Calculated properties

zirconium nitride bromide, two-dimensional structure by LDA -> E_vac − E_CBM 5.00 eV
orthorhombic ordered Ta0.5Nb0.5P (space group No. 25), +1% axial strain in the [100] direction by r2SCAN -> N(E) within ~0.2 eV of EF 0.162 states/eV per atom
monoclinic ZnAuP3 (space group No. 12), -3% axial strain in the [100] direction by PBEsol -> volume 17.7 Å³ per atom
HfNb3Si8 (space group C222) by PBE -> calculated density 6.258 g/cc, average distance from each atom to its closest neighbor 2.579 Å, lattice constant a 4.873 Å, cell parameter along the b axis 8.755 Å, cell length c 8.482 Å, avg. 1NN shell distance (Nb site) 2.858 Å
monoclinic ReMo3S6Se2 (space group No. 8) by PBE+D3(BJ) -> volume 17.8 Å³ per atom
monoclinic ordered WSe0.25Te1.75 (space group No. 6), (001) biaxial strain, ε = +3% by PBE+D3(BJ) -> N(E) within ~0.4 eV of EF 0.329 states/eV per atom, E(ε) − E(0) 21.89 meV atom⁻¹, half-trace of the in-plane stress tensor (compression negative) 4.682 GPa
yavapaiite-type MoBaP2O8, (001) biaxial strain, ε = +1% by PBEsol (remark: doubtful) -> N(E) within ~0.4 eV of EF 0.239 states/eV per atom, spin polarization near EF 99.03 %
germanium selenide, two-dimensional structure by optB88-vdW (remark: doubtful: it relaxed to a cell whose proportions differ from the given one's by over 8%) -> mean in-plane stiffness (2D Young's modulus) 24.60 N/m